Computed values

Diffusion of interstitial hafnium in cubic BAs (space group F-43m) (path: the lowest for long-range travel, charge 0) was studied in DD-r²SCAN (remark: not checked against measurements), where its lowest eigenvalue of the saddle-point elastic dipole tensor relative to the orientation-averaged ground state (positive for lattice expansion) equals -3.9 eV, its middle eigenvalue of ΔP = P_saddle − ⟨P_ground state⟩, with ⟨ ⟩ the average over orientations (positive for lattice expansion) equals 2.2 eV and its maximum eigenvalue of the elastic dipole difference P_saddle − ⟨Pgs⟩, with ⟨ ⟩ the average over orientations (positive = expansive) equals 21.2 eV.